Formula	Space group	Functional	Mean atomic volume [A^3/atom]
As$_4$Ru	P$\bar{1}$, #2	DFT-r2SCAN	19.0